dissociation of adsorbed SiH2F2 into SiHF2* and H* on Si-terminated NbSi2(10-12) by harmonic transition-state theory on r2SCAN+rVV10//rev-vdW-DF2 (remark: the same calculation in rev-vdW-DF2 missed its lab check on barriers) -> base-10 logarithm of the forward reaction rate constant in s⁻¹ at 200 °C 12.7, base-10 logarithm of the forward reaction rate constant in s⁻¹ at 300 °C 12.8, base-10 logarithm of the forward reaction rate constant in s⁻¹ at 400 °C 12.9, 300 °C reverse rate constant per site at unit coverages, log10(k/s⁻¹) 9.8, reactive sticking coefficient at 300 °C (log10) 0.0